{"formula": "BaCu2Ga5", "sg": "Immm", "xc": "DFT-HSE06", "energy of formation [eV per atom]": -0.3}
{"formula": "Bi1 Cu1 S2", "sg": "R-3m", "xc": "PBEsol+D3", "remark": "doubtful: it includes the strain energy of another functional's geometry", "energy of formation [eV per atom]": -0.3, "lab value": "Bi1 Cu1 S2 (Pnma): formation enthalpy -138.2 kJ/mol (298 K, EMF)"}